Compound & Space group & Case & Functional & Remark & Result & observed \\
\hline
ordered YSc$_{0.5}$In$_{0.5}$N$_2$ & Cm, no. 8 & substitutional barium on the yttrium site (BaY) (site 2 of 2), Ba doping level: 25% & r2SCAN & - & total spin moment m$_s$ of the cell 1 Bohr magnetons; max. atomic spin moment m$_s$ 0.354 Bohr magnetons & - \\
ordered In$_{0.5}$Ga$_{0.5}$Se & P-3m1, no. 164 & 2D form, 2-layer slab & PBE+D3(BJ) & - & cleavage energy 0.31 J/m^2 & - \\
ordered PbS$_{0.8}$Se$_{0.2}$(11-20) surface & R-3m, no. 166 & 6.3 Å thick layer & PBEsol & - & surface energy σ 0.62 J/m^2 & - \\
ordered Ge$_{0.5}$Si$_{0.5}$O$_2$ & P-42$_1$m, no. 113 & - & PBE+D3(BJ) & - & computed width of the largest electronic gap close to E$_F$ 3.129 eV; computed ε(lowest unoccupied) − ε(highest occupied) 3.129 eV & - \\
Cd$_2$GaTaP$_4$ & Pmm2, no. 25 & neutral vacant cadmium site (VCd), supercell size: 32 atoms & PBEsol & - & computed ε(lowest unoccupied) − ε(highest occupied) 0.000 eV & - \\
HfTaCN & P1, no. 1 & substitutional bismuth on the hafnium site (BiHf) (site 2 of 3), 1 out of 6 & PBEsol & - & substitution energy E$_{sub}$ 7.60 eV & - \\
ordered In$_{0.5}$Ga$_{0.5}$P$_{0.5}$As$_{0.5}$ & Cm, no. 8 & substitutional hafnium on the indium site (HfIn) (next to 3 As and 1 P), Hf doping level: 25% & PBEsol & - & computed width of the largest electronic gap close to E$_F$ 0.937 eV; computed ε(lowest unoccupied) − ε(highest occupied) 0.000 eV & - \\
2H-CdI$_2$ & P-3m1, no. 164 & 2D form, 2-layer slab & PBE+D3(BJ) & - & average nearest-neighbor distance 3.002 Å; thickness t measured between outermost atomic centres 10.33 Å; mean interlayer d-spacing 6.854 Å & - \\
wurtzite GaAs(11-20) surface & - & 10.2 Å thick layer & PBE & - & conduction band minimum below the vacuum level 3.99 eV & GaAs (cubic, F-43m): electron affinity = 4.07 eV \\
RhCo & R-3m, no. 166 & - & PBE & - & total magnetic moment per atom 1.21 μB per atom & - \\
Mo$_2$Ta$_2$CN$_3$ & P3m1, no. 156 & neutral vacant nitrogen site (VN) (site 2 of 3), supercell size: 32 atoms & PBE & - & density of states N(E) averaged over approximately E$_F$ ± 0.4 eV 0.393 states/eV per atom & - \\
In$_2$Ga$_6$As$_5$N$_3$ & Pm, no. 6 & - & r2SCAN & - & cell volume per atom 18.9 Å³/atom & - \\
orthorhombic La2OSSe & Pmn2_1, #31 & - & SevenNet-l3i5 (machine-learned potential) & - & cell volume per atom 24.4 Å³/atom & - \\
TiPtSiGe(010) surface & Pmc2$_1$, no. 26 & 13.1 Å thick layer & r2SCAN & doubtful: it includes the strain energy of another functional's geometry & surface energy σ 1.51 J/m^2 & - \\
InBi & P4/nmm & (100) surface, 9.8 Å film & PBEsol & - & average nearest-neighbor distance 3.089 Å; distance between the top and bottom atomic planes of the slab 7.166 Å; shortest interatomic contact 3.076 Å & - \\
Cs$_4$Sn$_3$PbCl$_{12}$ & Im-3m, no. 229 & - & MACE-MPA-0 (machine-learned potential) & doubtful: the cell and its end members may not have kept one structure & ΔH$_{mix}$ relative to CsPbCl$_3$ (Pm-3m) and CsSnCl$_3$ (Pm-3m) 1.761 meV per atom & - \\
ordered Sn$_{0.5}$Ge$_{0.5}$O$_2$ & Pnc2, no. 30 & neutral vacant tin site (VSn), 24-site supercell, all Δμ = 0 relative to the elemental phases & MACE-MPA-0 (machine-learned potential) & - & defect formation energy 10.49 eV & - \\
Ge$_3$N$_4$ & I-43d, no. 220 & neutral vacant germanium site (VGe), supercell size: 28 atoms & PBEsol & - & mean outward NN displacement Δr around the defect -0.006 Å; largest displacement of a host atom 0.102 Å & - \\
β-HgS & - & substitutional bromine on the sulfur site (BrS), 1 out of 16 & PBEsol & - & substitution energy E$_{sub}$ -0.30 eV & - \\
D019 Mg$_{0.25}$Cd$_{0.75}$(0001) surface & - & 10.1 Å thick layer & r2SCAN & - & work function φ 3.98 eV & - \\
Sb4Se3Te3 & P-1 & neutral Sb-on-Te antisite (3-fold site), 30-atom cell, from the pure elements & PET-MAD-S 1.6 (machine-learned potential) & doubtful: it includes the strain energy of another functional's geometry & defect formation energy 0.44 eV & - \\
SrFe$_2$As$_2$(100) surface & I4/mmm, no. 139 & 4.0 Å thick layer & PBE & doubtful & computed band gap E$_g$ 0.29 eV & - \\
L11 PtPd & - & substitutional copper on the platinum site (CuPt), 1 out of 16 & r2SCAN & doubtful: it includes the strain energy of another functional's geometry & substitution energy E$_{sub}$ -0.11 eV & - \\
NaTl & - & (001) film, about 8 Å thick, with Ag for the outermost Na & PBEsol & - & density of states N(E) averaged over approximately E$_F$ ± 0.2 eV 0.701 states/eV per atom & - \\